First-principles data

SrRuFeO$_6$ (No. 149) by PBEsol+DMFT => largest persistent d-electron local moment in the paramagnet 2.893 μB, largest instantaneous d-shell magnetic moment 3.139 μB